DFT results

Within B3LYP-D4/C-PCM with no outer waters, aqueous [Y(H3SiO4)(OH)(H2O)6]⁺ (square antiprismatic, singlet, ligand bound by 1 O, protonated at O ×3; ligand, in any protonation state: silicate) is found to have an Y–O(ligand) distance of 2.222 Å, a bond length R(Y–OH) of 2.236 Å, a length of the shortest Y–OH₂ bond of 2.456 Å and a longest Y–OH2 bond length of 2.497 Å.